C16H7CuN9 (P-1) / HSE06 / maximum absolute local magnetic moment on Cu (atomic-sphere integration) 0.75 μB